Simulation summary

| formula | space group | method | magnetic moment [μB/atom] |
|---|---|---|---|
| vanadium dioxide (VO2) | Pbcn, no. 60 | vdW-DF | 0.33 |